Simulation summary

Task: estimate the r2SCAN result for YSc2In2N5 (Cm) (+4.5% equibiaxial strain in (001)).
Answer: longest center-to-vertex distance in the Sc coordination polyhedron 2.547 Å and strain perpendicular to the (001) plane -3.085 %

Q: What does r2SCAN give for ScCoIr2B2 (Cccm) (+2% equibiaxial strain in (010))?
A: The longest center-to-vertex distance in the Sc coordination polyhedron is 3.081 Å and the strain perpendicular to the (010) plane is -1.513 %.

Q: What does r2SCAN give for Sc2InGaN4 (P2/m) (+0.8% equibiaxial strain in (001))?
A: The longest center-to-vertex distance in the Sc coordination polyhedron is 2.284 Å and the strain perpendicular to the (001) plane is -0.358 %.

Q: What does r2SCAN give for ScAl3N4 (Amm2) (-1.6% [010] uniaxial strain)?
A: The longest center-to-vertex distance in the Sc coordination polyhedron is 2.055 Å and the ⟨ε⊥⟩ is 0.470 %.

Q: What does r2SCAN give for wolframite-type ScTaO4 (P2/c) (-2% uniaxial strain along [100])?
A: The longest center-to-vertex distance in the Sc coordination polyhedron is 2.168 Å and the ⟨ε⊥⟩ is 0.801 %.

Q: What does r2SCAN give for Sc2S2Se (Immm)?
A: The longest center-to-vertex distance in the Sc coordination polyhedron is 2.701 Å.

Q: What does HSE06 give for ScGaN2 (Cm) (+1% [010] uniaxial strain)?
A: The longest center-to-vertex distance in the Sc coordination polyhedron is 2.188 Å and the ⟨ε⊥⟩ is -0.341 %.

Task: estimate the r2SCAN result for YSc2AlN4 (Cmmm) (+1.2% equibiaxial strain in (010)).
Answer: longest center-to-vertex distance in the Sc coordination polyhedron 2.276 Å and strain perpendicular to the (010) plane -1.090 %

Task: estimate the r2SCAN result for Sc3CuO6 (P-1).
Answer: longest center-to-vertex distance in the Sc coordination polyhedron 2.311 Å

Q: What does r2SCAN give for LaScTa2O8 (C2) (-2% equibiaxial strain in (100))?
A: The longest center-to-vertex distance in the Sc coordination polyhedron is 2.557 Å and the strain perpendicular to the (100) plane is 1.612 %.

Q: What does r2SCAN give for Sc4As3S (Cmmm) (+1% equibiaxial strain in (001))?
A: The longest center-to-vertex distance in the Sc coordination polyhedron is 2.736 Å and the strain perpendicular to the (001) plane is -0.575 %.

Q: What does r2SCAN give for wolframite-type scandium niobate (P2/c) (+3% equibiaxial strain in (001))?
A: The longest center-to-vertex distance in the Sc coordination polyhedron is 2.276 Å and the strain perpendicular to the (001) plane is -2.527 %.

Task: estimate the r2SCAN result for thortveitite-type scandium pyrogermanate (-3% equibiaxial strain in (100)).
Answer: longest center-to-vertex distance in the Sc coordination polyhedron 2.173 Å and strain perpendicular to the (100) plane 2.909 %

Q: What does HSE06 give for ScAg3As2O8 (C2/m) (external pressure of 6 GPa)?
A: The longest center-to-vertex distance in the Sc coordination polyhedron is 2.085 Å and the change in cell volume is -5.618 %.

Task: estimate the r2SCAN result for scandium(III) sulfide (Sc2S3) (C2/m) (-2.25% [010] uniaxial strain).
Answer: longest center-to-vertex distance in the Sc coordination polyhedron 2.710 Å and ⟨ε⊥⟩ 0.548 %

Q: What does r2SCAN give for Sc2InAlN4 (Cmmm) (-3% equibiaxial strain in (100))?
A: The longest center-to-vertex distance in the Sc coordination polyhedron is 2.206 Å and the strain perpendicular to the (100) plane is 1.624 %.

Q: What does r2SCAN give for ScInN2 (Pmmn)?
A: The longest center-to-vertex distance in the Sc coordination polyhedron is 2.300 Å.

Task: estimate the r2SCAN result for Sc2NiAs (Amm2) (-2% equibiaxial strain in (001)).
Answer: longest center-to-vertex distance in the Sc coordination polyhedron 2.960 Å and strain perpendicular to the (001) plane 1.448 %

Task: estimate the r2SCAN result for YScN2 (Pmmn).
Answer: longest center-to-vertex distance in the Sc coordination polyhedron 2.368 Å